Calculated properties

At the r²SCAN on HSE06 geometries level, Sn on Ga's site next to a vacancy of Ga in zinc-blende GaAs (F-43m) (charge 0, spin 1, about Cs symmetry, nucleus: As with 4 Ga at 2.45 to 2.48 Å, 6.84 Å from the atom with the most spin, mean of 2 alike) (remark: probably depends on the cell's size) shows a C_Q(⁷⁵As) of 13.1 MHz and an integrated spin magnetization in the atom's Voronoi volume of 0.043 electrons.